Computed values

Calculations on CuHg₂BS₄ (space group I-4, #82) with PBEsol, with HSE06's band energies yield a weighted electron mobility, the mobility times the density-of-states mass to the power 3/2 of 40 cm²/(V s) and an electron mobility along c, where the crystal is tetragonal, trigonal or hexagonal of 340 cm²/(V s).
With PBEsol, with HSE06's band energies, we obtain for Sm2O2S (space group P-3m1) a weighted electron mobility, the mobility times the density-of-states mass to the power 3/2 of 48 cm²/(V s), a weighted hole mobility, the mobility times the density-of-states mass to the power 3/2 of 58 cm²/(V s), a hole mobility in the basal plane, where the crystal is tetragonal, trigonal or hexagonal of 18 cm²/(V s), an electron mobility along c, where the crystal is tetragonal, trigonal or hexagonal of 40 cm²/(V s) and an ambipolar mobility of 21.7 cm²/(V s).